DFT (r2SCAN) gives ScZrSi2As2 [P4mm] an average volume per atom of 18.3 Å³ per atom.
MS1 gives MgBeGe2P4 [I-4] an average volume per atom of 19.7 Å³ per atom.
GFN1-xTB (tight binding) predicts that tetragonal SnGe3Si6 [I-4m2] (-3% strain applied along the [110] axis) has an average volume per atom of 23.3 Å³ per atom.
rVV10 predicts that SnGeBi2Te5 [R3m] has an average volume per atom of 34.7 Å³ per atom.